First-principles data

## α-Ga2O3 (space group R-3c)
PET-OMAD-S (machine-learned potential) results
energy relative to the C2/m structure: 8.44 meV/atom